DFT results

We ran r2SCAN + T-matrix and Boltzmann transport on hydrogen substituting for oxygen (HO) in alpha-Ga₂O₃ (defects of charge +1 at 1×10²⁰ cm⁻³, 300 K, single-mode relaxation time approximation, no scattering by free electrons or holes) (remark: this method missed its lab check on dopants that give free carriers; the defect's scattering is probably a little low) and found that its phonon frequency (below which 50% of the heat is carried) is 2.5 THz and its phonon mean free path (below which 50% of the heat is carried) is 67 nm. We ran r2SCAN + T-matrix and Boltzmann transport on boron substituting for silicon (BSi) in 3C-SiC (space group F-43m) (defects of charge -1 at 1×10²⁰ cm⁻³, 300 K, single-mode relaxation time approximation, no scattering by free electrons or holes) (remark: this method missed its lab check on dopants that give free carriers; the defect's scattering is probably a little low) and found that its phonon frequency (below which 50% of the heat is carried) is 4.6 THz and its phonon mean free path (below which 50% of the heat is carried) is 760 nm. When carbon substituting for nitrogen (CN) in AlN (defects of charge -1 at 1×10²⁰ cm⁻³, 300 K, single-mode relaxation time approximation, no scattering by free electrons or holes) is calculated with HSE06 (partly with r2SCAN force constants) + T-matrix and Boltzmann transport (remark: the same calculation in r2SCAN missed its lab check on dopants that give free carriers; the defect's scattering is probably a little low; the change in the bonds probably reaches beyond the atoms calculated), the phonon frequency (below which 50% of the heat is carried) is 4.8 THz and the phonon mean free path (below which 50% of the heat is carried) is 320 nm. We ran r2SCAN + T-matrix and Boltzmann transport on Sb on C's site in C (space group Fd-3m) (charge +1, no free-carrier scattering, 1e20 defects/cm³, 300 K, relaxation-time approximation) (remark: this method missed its lab check on dopants that give free carriers) and found that its phonon frequency (below which 50% of the heat is carried) is 13 THz and its phonon mean free path (below which 50% of the heat is carried) is 110 nm. When copper in an interstitial position (Cuᵢ) in sapphire (Al₂O₃) (defects of charge +1 at 1×10²⁰ cm⁻³, 300 K, single-mode relaxation time approximation, no scattering by free electrons or holes) is calculated with HSE06 (partly with r2SCAN force constants) + T-matrix and Boltzmann transport (remark: the same calculation in r2SCAN missed its lab check on dopants that give free carriers; the defect's scattering is probably a little low), the phonon frequency (below which 50% of the heat is carried) is 4.5 THz and the phonon mean free path (below which 50% of the heat is carried) is 47 nm. We ran r2SCAN + T-matrix and Boltzmann transport on iron substituting for zinc (FeZn) in ZnInGaO₄ (space group R3m) (ordered structure, charge state +1, 5 unpaired electrons, phonon-carrier scattering neglected, defect concentration 1×10²⁰ cm⁻³, T = 300 K, RTA) (remark: this method missed its lab check on dopants that give free carriers; the defect's scattering is probably a little low; leaves out scattering by the defect's spin or reorientation; the real, disordered material conducts heat much less well) and found that its phonon frequency (below which 50% of the heat is carried) is 1.7 THz and its phonon mean free path (below which 50% of the heat is carried) is 190 nm.